{"formula": "bare (001) surface of monoclinic HfO₂", "case": "surface O atom (bonded to 2 Hf, and to Si of the adsorbate; level with the adsorbate-free surface's top heavy atom) beside reacted Si2H6 (split into H5Si2 (on Hf and O) and H (on Hf)), coverage 0.95 × 10¹⁴ cm⁻²", "xc": "PBEsol ΔSCF on r2SCAN+rVV10 geometries", "remark": "its lab check passed, but had no case like this; the surface is metastable, as it has a lower form; other products may be lower", "core-level O 1s binding energy (from the vacuum level of the adsorbate-free surface, calibrated to one measured line) [eV]": 537.32, "core-level O 1s binding-energy shift (relative to the substrate's own line) [eV]": 1.14}
{"formula": "amorphous InGaO_x (In/Ga = 3/1)", "case": "54 In atoms, pristine, quenched model 5", "xc": "r2SCAN with semicore states", "remark": "such values missed their lab check, which had only other elements; a learned potential made the glass", "mean size of the quadrupole coupling C_Q of ¹¹⁵In (over all) [MHz]": 212, "mean size of the quadrupole coupling C_Q of ¹¹⁵In (over the 16 bonded to 5 O) [MHz]": 235, "mean size of the quadrupole coupling C_Q of ¹¹⁵In (over the 34 bonded to 6 O) [MHz]": 203, "mean size of the quadrupole coupling C_Q of ¹¹⁵In (over the 3 bonded to 7 O) [MHz]": 160}
{"formula": "ordered PbZr₀.₅Ti₀.₅O₃", "sg": "R3m", "case": "Asᵢ center, each chemical potential set to the energy per atom of the pure element", "xc": "HSE06", "remark": "a lower state may be missing; not checked against measurements", "formation energy with Fermi level at valence band top (charge +2) [eV]": -0.27}
{"formula": "Si₃Ge (space group P-4m2) in which Sb replaces 1.04% of the Si atoms (3.8×10²⁰ cm⁻³)", "case": "ordered alloy, periodic array of neutral dopants, site beside 2 Si and 2 Ge, at the undoped r2SCAN lattice, a competing form, moved to the site beside 4 Si, site symmetry -42m", "xc": "r²SCAN", "remark": "not checked against measurements", "energy relative to the preferred form with site symmetry mm2 [eV]": 0.09, "mean nearest-neighbor distance of Sb [Å]": 2.563, "displacement of Sb from the lattice site [Å]": 0.00}
{"formula": "fluorinated α-phase Al₂O₃(0001) with 15.3 F per square nanometre", "case": "ligand transfer F* + CH3COCl → Cl* + CH3COF, which hands Cl to a top Al atom (originally bonded to 3 O and 3 F), 1.37 nm² surface cell", "xc": "RPBE//r2SCAN+rVV10", "remark": "not checked against measurements; a surface atom is also pulled from its site", "reaction energy (from the separated reactants to the adsorbed products, before desorption) [eV]": 2.04}
{"formula": "Si dangling bond (backed by two N and one O) with the Si replaced by B, near the Si₂N₂O/Si(001) interface", "case": "a-Si₂N₂O side of interface 2, d = 3.4 Å", "xc": "HSE06", "remark": "one site in one model; shallow levels aren't counted", "stable charge across the gap of Si [e]": 0.00}
{"formula": "Al(N(CH3)2)3 adsorbed on Al/Sc-terminated Al3Sc(111) precovered with 3.4 N(CH3)2 per nm²", "case": "surface cell area 2.03 nm²", "xc": "RPBE//rev-vdW-DF2", "remark": "the same calculation in rev-vdW-DF2 missed its lab check on clean surfaces", "adsorption energy (negative if bound) [eV]": 0.35}
{"formula": "TiAlN₂", "sg": "I4₁/amd", "case": "Cd diffusion by exchange with a vacancy, ordered-alloy cell, substitutional defect at N as a complex with a N monovacancy", "xc": "optB86b-vdW on r2SCAN geometries", "remark": "not checked against measurements", "solute-vacancy binding energy (positive if they attract) [eV]": 1.15}
{"formula": "oxygen vacancy (V_O) in the vicinity of the HfO₂/GaAs(110) interface", "case": "d = 3.2 Å from interface 1 (upper GaAs(110)/a-HfO₂ interface) into amorphous HfO₂, coordinated by 4 Hf", "xc": "HISS", "remark": "one site in one model; a lower structure may be missing; the same calculation in HSE06 missed its lab check", "effective correlation energy U (charge +1) [eV]": 0.13}
{"formula": "oxygen vacancy in amorphous InGaZnO₄ (cooling rate 270 K/ps)", "case": "realization no. 5 of the 168-atom cell", "xc": "HISS + transition-state theory with r2SCAN prefactors", "remark": "a learned potential made the glass; not checked against measurements; corrected for the glass's own relaxation; a lower path may be missing", "log10 of the defect's diffusivity in cm²/s (at 100 °C, Fermi level at the conduction band minimum, with trapping at charge 0)": -29.7, "log10 of the defect's diffusivity in cm²/s (at 200 °C, Fermi level at the conduction band minimum, with trapping at charge 0)": -23.9}
{"formula": "cristobalite-like GeSe₂", "sg": "I4̄2d", "case": "Nᵢ center", "xc": "DD-RSH-CAM", "remark": "a lower state may be missing; this method missed its lab check on levels", "zero phonon line (hole capture at charge -1) [eV]": 1.65, "relaxation energy (hole capture at charge -1) [eV]": 0.92, "mean phonon energy (hole capture at charge -1) [meV]": 26, "classical barrier to nonradiative capture (hole capture at charge -1) [eV]": 0.14, "emission peak if radiative (hole capture at charge -1) [eV]": 0.73, "emission width at 300 K (hole capture at charge -1) [eV]": 0.53}
{"formula": "amorphous InZnO_x (In/Zn = 1/5)", "case": "O atom (of a hydroxyl; neighbours Zn at 1.99 Å (which has 4 O), Zn at 2.04 Å (4 O), Zn at 2.07 Å (5 O); H at 0.999 Å; 1.0 Å from the defect) at interstitial H (charge +1; as a hydroxyl; nearest metals Zn at 2.3 Å, Zn at 2.4 Å, Zn at 2.6 Å, Zn at 2.7 Å and Zn at 2.8 Å)", "xc": "r²SCAN", "remark": "such values missed their lab check; a learned potential made the glass; includes a lasting rearrangement of the glass", "quadrupole coupling C_Q of ¹⁷O [MHz]": -4.33, "field-gradient asymmetry η": 0.23}
{"formula": "nitrided SiO₂/Si(001)", "case": "N atom (bonded to 3 Si at 1.73 to 1.77 Å; 2.8 Å from the defect's centre; 0.3 Å into the amorphous SiO2 from the interface) at a regular Si-Si bond with added S (charge 0; 0.9 Å into the Si from the interface) in a stack", "xc": "HSE06", "remark": "one small model of the interface", "intrinsic-atomic-orbital (IAO) charge of N (ground state) [e]": -1.12}
{"formula": "4H-SiC", "sg": "P6₃mc", "case": "Al_Si–Ge_Si, 4H polytype, charge 0, spin 1/2, on the hexagonal site of Si and the hexagonal site of Si, about C1 symmetry, nucleus: Al with 4 C at 1.96 to 2.01 Å, part of the defect, 2.01 Å from the atom with the most spin", "xc": "DD-PBE0 on HSE06 geometries", "remark": "probably depends on the cell's size; the isotropic part lacks core polarization", "isotropic ²⁷Al hyperfine coupling a [MHz]": -23.4, "axial ²⁷Al hyperfine coupling b (A∥ = a + 2b) [MHz]": 6.30}
{"formula": "reaction MoCp(CO)2(NO)* + O* → Mo(CO)2(NO)* + cyclo[CH(O)CHCHCHCH]* on Mo(110) precovered with 11.4 O per nm²", "case": "surface cell area 1.75 nm²", "xc": "optB88-vdW//rev-vdW-DF2", "remark": "the same calculation in rev-vdW-DF2 missed its lab check on clean surfaces' barriers; the layer rearranges into a higher form than its reference, and a lower one may exist; the layer rearranges into a lower form than its reference; the layer has a lower arrangement that the search missed; the path's real top is probably higher; only an estimate, as no saddle converged", "activation barrier from the separately adsorbed reactants [eV]": 3.96}
{"formula": "α-cristobalite SiO2(101) with 4.9 single silanols per nm²", "case": "band of the Si-O stretch of OH bonded to Si (the higher in wavenumber of 2 such; one mode per cell) at the reacting site after the step O-SiMe3* + SiH2(NEt2)2 → O-SiH2(NEt2)* + SiMe3(NEt2) (earlier: SiMe3(NMe2) binds at O-H and loses NMe2 as HNMe2), 1.6 nm² cell", "xc": "r2SCAN+rVV10", "remark": "the product may have lower forms", "mean length of the stretching bonds [Å]": 1.613, "Cartesian force constant between the bond's two atoms (along the bond) [eV/Å²]": 27.4}
{"formula": "gaseous HfCl3(NEt2)", "case": "name: trichloro(diethylamido)hafnium", "xc": "G0W0@ωB97X-D3(BJ)//ωB97X-D3(BJ)", "remark": "not checked against measurements", "binding energy of occupied level 1 (counted from the highest, with levels of like energy grouped) [eV]": 9.3, "binding energy of occupied level 2 (counted from the highest, with levels of like energy grouped) [eV]": 11.5, "binding energy of occupied level 3 (counted from the highest, with levels of like energy grouped) [eV]": 11.5, "binding energy of occupied level 4 (counted from the highest, with levels of like energy grouped) [eV]": 11.9, "binding energy of occupied level 5 (counted from the highest, with levels of like energy grouped) [eV]": 11.9, "binding energy of occupied level 6 (counted from the highest, with levels of like energy grouped) [eV]": 12.3}
{"formula": "RhCl(CO)₂* dissociation into RhCl(CO)* and CO* on Rh(111) with 5.0 preadsorbed C₂H₅ per nm²", "case": "surface cell area 1.01 nm²", "xc": "RPBE//rev-vdW-DF2", "remark": "the saddle has no imaginary mode on a rigid slab", "energy of the transition state relative to the gas-phase reactant [eV]": 0.13, "energy of the transition state less that on the clean surface, both relative to the gas [eV]": 1.79}
{"formula": "beta-Ga2O3", "sg": "C2/m", "case": "As on Ga's site, charge +1, spin 1/2, on the Ga site with 4 O at a mean 1.84 Å, about Cs symmetry, nucleus: Ga with 6 O at 1.93 to 2.07 Å, 3.35 Å from the atom with the most spin, mean of 2 alike", "xc": "HSE06", "remark": "this charge is never the stable one", "quadrupole coupling eQVzz/h of ⁶⁹Ga [MHz]": 11.2, "field-gradient asymmetry η": 0.56, "net spin on the atom (in its Voronoi cell) [electrons]": 0.004, "net s spin on the atom (in its PAW sphere) [electrons]": 0.002, "net p spin on the atom (in its PAW sphere) [electrons]": 0.002, "net d spin on the atom (in its PAW sphere) [electrons]": 0.001}
{"formula": "surface reaction RhF₆* → RhF₅* + F* over MnP-structured RhSi(011), Si-terminated, axes b < a < c, with a preadsorbed Rh density of 20.2 per nm²", "case": "surface cell area 1.58 nm²", "xc": "harmonic transition-state theory on rev-vdW-DF2", "remark": "this method missed its lab check on clean surfaces' barriers; an adsorbed state may be short-lived; may be too fast, as any rise to the separated fragments isn't counted", "log10 of the forward rate constant in s⁻¹ (200 °C)": 9.6, "log10 of the forward rate constant in s⁻¹ (300 °C)": 10.1, "log10 of the forward rate constant in s⁻¹ (400 °C)": 10.5}
{"formula": "an O vacancy with 2 N in place of 2 O beside it near the interface of amorphous SiO2 on amorphous InGaZnO4 (model 2)", "case": "0.5 Å into the amorphous InGaZnO4 from interface 2", "xc": "TASK", "remark": "one site in one model; the glass itself may hold the carrier; involves a charge at which two N have bonded as N2 or its anion; the defect moves or rebonds away from this site; includes a wider rearrangement of the stack; an unsure charge correction; the same calculation in HSE06 missed its lab check", "transition level above valence band of amorphous InGaZnO4 (+5/0) [eV]": 0.76}
{"formula": "amorphous GaZnO_x (Ga/Zn = 1/1)", "case": "O atom (bonded to 1 Ga and 3 Zn; 3.88 Å from the defect) at interstitial H (charge -1; as H on metal; nearest metals Zn at 1.7 Å, Zn at 1.7 Å, Ga at 2.6 Å, Ga at 3.0 Å and Zn at 3.4 Å)", "xc": "HSE06 on r2SCAN geometries", "remark": "such values missed their lab check; a learned potential made the glass; the structure isn't a minimum in HSE06; usually not the lowest form at this charge", "quadrupole coupling C_Q of ¹⁷O [MHz]": -3.67}
{"formula": "GaAs", "case": "Be_Ga–Se_As, charge 0, atom: Ga with 3 As at 2.44 to 2.45 Å and 1 Se at 2.55 Å, 2.6 Å from the defect", "xc": "PBEsol ΔSCF on r2SCAN geometries", "remark": "such values missed their lab check, which had only other elements; one k-point can split like atoms by about 0.3 eV", "core-level Ga 2p binding-energy shift (relative to the perfect crystal) [eV]": 0.29}
{"formula": "Cu(hfac)(cod) adsorbed on Al-terminated θ-CuAl2(001) precovered with 13.7 H per nm²", "case": "1.83 nm² cell, cod: 1,5-cyclooctadiene, hfac: hexafluoroacetylacetonate", "xc": "r2SCAN+rVV10//rev-vdW-DF2", "remark": "the same calculation in rev-vdW-DF2 missed its lab check on clean surfaces; the surface itself rearranges; the layer rearranges into a higher form than its reference, and a lower one may exist; an adsorbed state may be short-lived; it may split as it lands; a bond is so stretched that an adsorbate may be little more than its pieces; may include a further rebuilding of the surface; it binds differently on the clean surface", "change in adsorption energy from the clean surface (positive if weaker) [eV]": -0.22}
{"formula": "elementary step SiH₂Cl₂* → SiH₂Cl* + Cl* on the Co/Si-terminated CoSi(100) surface precovered by 2.6 acac nm⁻²", "case": "1.56 nm² cell, acac: acetylacetonate", "xc": "harmonic transition-state theory on rev-vdW-DF2", "remark": "this method missed its lab check on clean surfaces' barriers; it may split as it lands; the barrier may be too low, as DFT didn't follow the whole path", "log10 of the forward rate constant in s⁻¹ (200 °C)": 1.9, "log10 of the forward rate constant in s⁻¹ (300 °C)": 3.6, "log10 of the forward rate constant in s⁻¹ (400 °C)": 4.8}
{"formula": "free-standing Hf₀.₅Zr₀.₅O₂ slab (parent phase: polar orthorhombic Pca21, orientation: (011), cation layers: 12)", "case": "bare faces, alternately stacked Hf and Zr planes, polar direction parallel to c", "xc": "r2SCAN+rVV10", "remark": "not checked against measurements; it may have no barrier to the lower form; only metastable", "mean bond length in cation layer 7 (counted from the polarization's positive face) [Å]": 2.128, "mean bond length in cation layer 8 (counted from the polarization's positive face) [Å]": 2.125, "mean bond length in cation layer 9 (counted from the polarization's positive face) [Å]": 2.125, "mean bond length in cation layer 10 (counted from the polarization's positive face) [Å]": 2.126, "mean bond length in cation layer 11 (counted from the polarization's positive face) [Å]": 2.132, "mean bond length in cation layer 12 (counted from the polarization's positive face) [Å]": 2.082}
{"formula": "amorphous In-Ga oxide (In:Ga = 1:5)", "case": "Ga atom (bonded to 5 O; to 4 O without the defect; 3.28 Å from the defect) at an O vacancy (charge +2; the missing O was bonded to 3 Ga; nearest metals Ga at 1.7 Å, Ga at 2.1 Å, Ga at 2.2 Å, Ga at 2.5 Å and Ga at 3.3 Å)", "xc": "r²SCAN", "remark": "such values missed their lab check; a learned potential made the glass", "quadrupole coupling C_Q of ⁷¹Ga [MHz]": 14.0, "field-gradient asymmetry η": 0.83}
{"formula": "added Ge atom in a-Si:H (H content 10 at.%)", "case": "cell average, taking the minimum-energy configuration from each cell", "xc": "r2SCAN+rVV10 on r2SCAN geometries", "remark": "not checked against measurements; a learned potential made the glass; charge or spin leaves the guest in some cells; a charge between them is left out, as it didn't stay on the guest", "transition level above valence band (+2/0) [eV]": 0.15}
{"formula": "antiferrodistortive SrTiO₃", "case": "Mo_Ti center, overall spin moment 2 μB when the defect charge is 0, 3 μB when it is -1", "xc": "DD-r2SCAN", "remark": "depends on the cell's size; may include a distortion of the host itself; from an extrapolated curve; such barriers missed their lab check, and real ones can be far lower", "classical capture barrier from the configuration-coordinate curves (hole capture at charge -1) [eV]": 1.69}
{"formula": "NbAl3", "sg": "I4/mmm", "case": "interstitial P, under 1 bar of P2, if no compound forms", "xc": "RPBE on rescaled r2SCAN geometries", "remark": "not checked against measurements", "log10 of the solubility in P atoms per host atom (100 °C)": -48.4, "log10 of the solubility in P atoms per host atom (400 °C)": -28.9, "log10 of the solubility in P atoms per host atom (800 °C)": -19.7}
{"formula": "tetragonal P4mm PbZr₀.₅Ti₀.₅O₃(001) slab between two Rh-terminated RhAl(001) contacts held at the same potential", "case": "17 cation planes thick, ending in (Zr,Ti)O2, ordered alloy, CsCl-type RhAl strained to fit the film, abrupt single-domain model, planes counted from the interface that the polarization points away from", "xc": "r2SCAN+rVV10", "remark": "not checked against measurements; the electrode is strained by up to 5.2%", "out-of-plane polar cation-anion offset in cation plane 1 [Å]": 0.30, "out-of-plane polar cation-anion offset in cation plane 2 [Å]": 0.37, "out-of-plane polar cation-anion offset in cation plane 3 [Å]": 0.31, "out-of-plane polar cation-anion offset in cation plane 4 [Å]": 0.41, "out-of-plane polar cation-anion offset in cation plane 5 [Å]": 0.31, "out-of-plane polar cation-anion offset in cation plane 6 [Å]": 0.41}
{"formula": "TiSi₂", "sg": "Cmcm", "case": "Rhᵢ center", "xc": "r²SCAN", "Bader charge of Rh [e]": -2.80, "magnetic moment of Rh [μB]": 0, "relaxation volume [Å³]": 24.1, "shortest Rh-Si distance [Å]": 2.20, "shortest Rh-Ti distance [Å]": 2.80}